DFT results

| crystal | case | theory | remark | Bader charge of C (ground state) [e] | Bader charge of C (with the core hole, counting its charge) [e] | adsorbate's gain of Bader electrons with the core hole (which overstates the charge transfer) |
|---|---|---|---|---|---|---|
| amorphous Al2O3 with 7.2 OH per nm² | C atom (bonded to 3 H and O) of intact adsorbed MeOH, coverage 0.90 per nm² | r2SCAN on r2SCAN+rVV10 geometries | one small patch, and a learned potential made the glass; the surface is metastable, as it has a lower form | 0.34 | -0.60 | 0.12 |
| pristine Ru(0001) | C atom (bonded to H and 2 C, and to Ru of the surface) of intact adsorbed (benzene)(1,3-cyclohexadiene)ruthenium, surface concentration Γ = 0.99 nm⁻² | r2SCAN on r2SCAN+rVV10 geometries | partly dissociated, with a bond stretched by over 18%; at best metastable, as a reacted form is lower | -0.10 | -1.12 | 0.90 |